## VCu2Te2S2 (space group Cmm2)
optB88-vdW results
remark: doubtful: it includes the strain energy of another functional's geometry
heat of formation: -0.4 eV atom⁻¹

## AlGaInP3 (space group C2221)
DFT (r2SCAN) results
heat of formation: -0.5 eV atom⁻¹

## Ga3Ru2Ca (space group P6/mmm)
OFR2 results
heat of formation: -0.3 eV atom⁻¹

## Mg3Cu2Zn (space group Cmmm)
PET-OMat-S (machine-learned potential) results
heat of formation: -0.1 eV atom⁻¹

## Ga3AlIn2N6 (space group P1)
optB88-vdW results
remark: doubtful: it includes the strain energy of another functional's geometry
heat of formation: -0.6 eV atom⁻¹

## Sc4Pt4Bi3Sb (space group P-43m)
SCAN results
remark: doubtful: it includes the strain energy of another functional's geometry
heat of formation: -1.3 eV atom⁻¹

## LaPd2SbAs (space group Cmcm)
PET-OMat-S (machine-learned potential) results
heat of formation: -0.9 eV atom⁻¹

## TiScB4 (space group P6/mmm), 1 + 1 superlattice
DFT-PBEsol results
heat of formation: -1.0 eV atom⁻¹

## GaCoLaCa (space group F-43m)
DFT (LDA) results
remark: not the ground state; doubtful
heat of formation: -0.1 eV atom⁻¹

## Y2B2O4SeS (space group Cm)
DFT (LDA) results
remark: doubtful: it includes the strain energy of another functional's geometry
heat of formation: -2.7 eV atom⁻¹

## SnZr2S6 (space group P-3m1)
rVV10 results
heat of formation: -1.3 eV atom⁻¹

## AgBaGe (space group P4/nmm)
hybrid DFT (HSE06) results
heat of formation: -0.3 eV atom⁻¹